DFT results

rVV10 run on S3Se5Sn3Ti [P3m1, no. 156] (remark: without LO-TO splitting) finished: ω_max(Γ) = 305 cm-1
vdW-DF2 run on As4MgNa2Rb2Zn3 [Fmm2, no. 42] finished: alloy formation enthalpy from the P4mm parent compounds RbNaMg2As2 and RbNaZn2As2 = -7.539 meV atom⁻¹
LDA run on barium nickel silicide (BaNi2Si) [R-3m, no. 166] finished: mean density of states in a window of roughly ±0.2 eV centred on EF = 0.732 states/eV per atom, average Fermi velocity = 4.122 10⁵ m/s
PBEsol run on Nb-Li compound Nb4Li3 [P6/mmm, no. 191] finished: formation energy = 0.43 eV atom⁻¹
PBEsol run on S2Se3TeV3 [Cm, no. 8] finished: mean density of states in a window of roughly ±0.2 eV centred on EF = 0.476 states/eV per atom, spin polarization around the Fermi energy = -44.90 %, largest single-site spin moment (m_max) = 1.035 μ_B
PBEsol+DMFT run on Nb-Co compound NbCo5 [Cmmm, no. 65] finished: largest screened d-shell local moment in the paramagnetic phase = 0.586 μ_B, largest equal-time local magnetic moment of any d shell = 1.737 μ_B, QP mass enhancement = 1.864
PBEsol run on palladium nickel silicide (PdNi3Si4) [Amm2, no. 38], ε_biax = -1% in the (100) plane finished: cell volume per atom = 11.9 Å³ per atom
r2SCAN run on TiNbVBi [I4/mmm], +0.5% biaxial strain in the (100) plane finished: c = 12.03 angstrom, ρ_calc = 9.101 g/cc, mean NN distance = 2.796 angstrom, shortest bond length from Bi to its first coordination sphere = 2.953 angstrom, first-shell Bi bond distance (max.) = 3.008 angstrom, ε⊥ (normal to the (100) plane) = -0.401 %
r2SCAN run on francium cesium platinum hydride (Fr3CsPt2H4) [Amm2, no. 38] (remark: doubtful) finished: hole eff. mass (directional harmonic avg.) = 1.250 m0
HSE06 run on gallium scandium aluminum nitride (GaSc2Al2N5) [C2, no. 5] finished: ρ_calc = 3.894 g/cc, mean NN distance = 1.944 angstrom, lattice parameter a = 10.22 angstrom, cell parameter along the b axis = 4.603 angstrom, c = 7.228 angstrom, β (conventional cell) = 134.6 deg
HISS+SOC run on rubidium rhodium hydride (Rb3RhH6) [Fm-3m, no. 225], -2.4% [110] uniaxial strain finished: calculated minimum direct band gap = 5.152 eV
HSE06 run on Al2B2GaP5 [R3m, no. 160], keeping the GaAl2B2As5 lattice finished: calculated VBM–CBM gap = 1.56 eV
PET-OMAD-S (machine-learned potential) run on Hf-Ni compound HfNi5 [Cmmm, no. 65], ε_biax = -3% in the (100) plane (remark: without LO-TO splitting) finished: ω_max(Γ) = 283 cm-1
r2SCAN run on niobium molybdenum nitride (NbMoN) [P4/nmm, no. 129], ε_biax = -2% in the (001) plane (remark: without LO-TO splitting) finished: ω_max(Γ) = 566 cm-1
PBEsol+SOC run on Ti-Nb-Au compound TiNbAu [P4/nmm, no. 129], at p = 16 GPa finished: mean density of states in a window of roughly ±0.2 eV centred on EF = 0.875 states/eV per atom
r2SCAN run on YNbSn [P4/nmm] finished: ρ_calc = 6.925 g/cc, mean NN distance = 2.984 angstrom, lattice parameter a = 4.219 angstrom, c = 8.095 angstrom, Sn-site bond length averaged over the 9 nearest neighbours = 3.035 angstrom
PBEsol+DMFT run on Rh2Sn3Si [Fmm2] finished: largest screened d-shell local moment in the paramagnetic phase = 0.033 μ_B, largest equal-time local magnetic moment of any d shell = 1.159 μ_B, QP mass enhancement = 1.053
rev-vdW-DF2 run on lithium tin phosphide (LiSnP) [P3m1, no. 156] finished: minimum optical phonon frequency ω_min at the Γ point (imaginary modes negative) = 184.5 cm-1
HSE06 run on Sc-In-Ga-Al compound ScInGaAl [Pmmm, no. 47] (remark: without LO-TO splitting) finished: ω_max(Γ) = 284 cm-1
r2SCAN run on Mn-Al compound MnAl5 [P-62m, no. 189], ε_biax = +1% in the (0001) plane finished: cell volume per atom = 14.3 Å³ per atom
HSE12s run on Ba-Pd-Zn-In compound BaPdZn2In [Imm2, no. 44], at p = 2 GPa finished: cell volume per atom = 23.3 Å³ per atom
PBEsol run on BaAgBi [P63/mmc] (remark: without LO-TO splitting) finished: ω_max(Γ) = 130 cm-1
LDA run on ordered Sn0.2Si0.8C [Imm2, no. 44] finished: hole eff. mass (directional harmonic avg.) = 0.591 m0
LDA run on ordered InSe0.5S0.5 [P2/m, no. 10] (remark: doubtful: it relaxed to a cell whose proportions differ from the given one's by over 8%) finished: isotropic shear modulus μ (Hill approximation) = 21.90 GPa, Young's modulus E in the Hill approximation = 55.38 GPa, Poisson's ratio (Voigt–Reuss–Hill average) = 0.264, polycrystalline longitudinal sound velocity = 3.360 km/s, transverse elastic wave velocity in the polycrystal = 1.902 km/s